- [Au(C2O4)2]− in water, square planar, singlet, ligand bound by 4 carboxyl O; ligand, in any protonation state: oxalate: B3LYP-D4/C-PCM with 12 explicit outer waters mean length of the Au–O bonds to the ligand's carboxyl donors 2.006 Å, number of hydrogen bonds donated to outer-sphere water molecules 0.00, H-bond count with outer waters (solute as acceptor) 5